Computed values

Calculations on Sn2S3 (P-3m1) with r2SCAN+rVV10 yield a ΔH$_f$ of -0.50 eV per atom. When Sn2S3 (Pnma) is measured, the formation enthalpy is -63 kcal/mol (298 K).

Calculations on tetragonal ordered Ba$_{0.8}$Ca$_{0.2}$Te (I4/mmm) with DFT (r2SCAN) yield a V/N of 42.0 Å^3/atom.

With PET-OMAD-S (machine-learned potential), we obtain for chalcopyrite zinc silicon nitride (biaxially strained by +1.2% in the (001) plane) a strain energy E$_s$ of 2.407 meV/atom and an average in-plane normal stress (+ tensile, − compressive) of 3.137 GPa.

Calculations on orthorhombic NiSc$_2$Si$_2$Zn (Pmm2) with HISS yield a computed band gap of 0.00 eV.

Calculations on Ga3PSb2 (I-4m2) with rMS-RPBEl yield a V/N of 26.2 Å^3/atom.

Calculations on tetragonal GaMn$_2$W (P4/mmm) with DFT (PBEsol) yield a V/N of 12.5 Å^3/atom.

Calculations on monoclinic As$_2$GeHg$_2$P$_2$Sn (C2) with MS-B86bl yield a ΔH$_f$ of 0.02 eV per atom.

Calculations on orthorhombic Ge$_2$PdPt$_5$Si (Amm2) with DFT-LDA yield a ΔH$_f$ of -0.53 eV per atom.

Calculations on triclinic ordered Al$_{0.5}$Ga$_{1.5}$Te$_3$ (P1) with SevenNet-0 (machine-learned potential) yield a V/N of 33.0 Å^3/atom.

With DFT (r2SCAN), we obtain for tetragonal AgInMn$_2$Te$_4$ (I$\bar{4}$2m) (biaxially strained by -0.75% in the (001) plane) a computed E$_g$ (direct) of 1.644 eV.

Calculations on tetragonal Ge$_2$PbSn (P$\bar{4}$m2) with DFT (PBEsol) yield an incompressibility of 46 GPa.

Calculations on trigonal As$_2$C$_2$Ti$_3$Zr (P3m1) with DFT (PBEsol) yield a room-temperature resistivity of 38.3 micro-ohm cm.

With PET-MAD-S 1.6 (machine-learned potential), we obtain for rhombohedral CsIF$_6$ (cesium hexafluoroiodate(V)) (R$\bar{3}$) (biaxially strained by +2% in the (10$\bar{1}$0) plane) a strain energy E$_s$ of 1.443 meV/atom and an average in-plane normal stress (+ tensile, − compressive) of 0.586 GPa.

With DFT (PBEsol), we obtain for hexagonal MgNiP (P$\bar{6}$m2) a ΔH$_f$ of -0.61 eV per atom.

Calculations on stannite Cu$_2$GeHgS$_4$ (I$\bar{4}$2m) with vdW-DF-C09 (remark: doubtful: the gap is so narrow that the bands may be crossed or inverted) yield a computed E$_g$ (direct) of 0.083 eV. As measured, Cu2GeHgS4 (high-temperature orthorhombic, Pmn21) has a band gap of 1.6 eV.

With r2SCAN+D3(BJ), we obtain for trigonal Al$_2$AsIn$_4$Sb$_5$ (P3m1) (biaxially strained by -2% in the (0001) plane) a strain energy E$_s$ of 8.825 meV/atom and an average in-plane normal stress (+ tensile, − compressive) of -2.304 GPa.